Computed values

Calculations on N,N-dimethylaniline adsorbed on OH-terminated amorphous SiO2 (4.1 OH nm⁻²) (slab cell with a surface area of 1.45 nm²) with transition-state theory on HSE06-D3(BJ)//r2SCAN+rVV10 (remark: not checked against measurements; one patch of a glass that a learned potential made; the slab has a lower form) yield an Arrhenius activation energy of molecular desorption at 250 °C of 1.07 eV, a log10 of the molecular desorption rate constant in s⁻¹ at 150 °C of 4.8, a log10 of the molecular desorption rate constant in s⁻¹ at 250 °C of 7.3, a log10 of the molecular desorption rate constant in s⁻¹ at 350 °C of 8.9 and a log10 of the molecular desorption rate constant in s⁻¹ at 450 °C of 10.1.